Computed values

Compound	Case	Theory	P-F Wiberg bond order (bond to the leaving group)	Intrinsic atomic orbital charge on the central P [e]	Intrinsic atomic orbital charge on the leaving F [e]	P-O Wiberg bond order (forming bond)
first transition state in the aqueous cleavage of the P-F bond of [PH(O)2-F]⁻ by acid hydrolysis with H3O⁺	3 further explicit waters, etchant at 1 mol/L, associative path; at this point: P-O forms and H transfer	ωB97M-V/SMD//B3LYP-D4	0.47	1.97	-0.64	0.45